DFT results

crystal & space group & system & theory & result \\
\hline
CoIrTiGe & I-4m2 & - & DFT-r2SCAN & formation energy -0.54 eV per atom \\
ordered Cd$_{0.8}$Hg$_{0.2}$S$_{0.8}$Te$_{0.2}$ & I-4m2 & - & r2SCAN+D3(BJ)-ATM & volume 27.0 Å³ per atom \\
CsScC2S6 & R-3, #148 & - & DFT-PBEsol & volume 25.5 Å³ per atom \\
CdCs$_{2}$S$_{2}$ & Ibam & biaxial ε$_{∥}$ = -1.6%, (010) plane & r2SCAN50 & theoretical band gap 5.81 eV \\